Computed values

the (110) Ir1 Ru1 surface [P4/mmm, tetragonal] (7.7 Å slab) was studied in PBE, where its electron work function equals 5.2 eV.